Simulation summary

clean (110)-oriented GaSb surface, reaction N (adatom) + Sb (top layer) → N (top layer) + Sb (adatom) (incorporation of an adatom), 1.58 nm² slab cell
functional: r2SCAN+rVV10
remark: includes a rearrangement of the surface
average distance from the top-layer N atom to its bonded host neighbors: 1.88 Å